First-principles data

* Hf3MoW2C3N3 [No. 157]: GGA-PBEsol theoretical density 13.58 g/cm3, average nearest-neighbor distance 2.199 angstrom, a 5.145 angstrom, c-axis lattice parameter 5.746 angstrom, average bond length from Mo to its 6 closest atoms 2.181 angstrom, average bond length from W to its 6 closest atoms 2.170 angstrom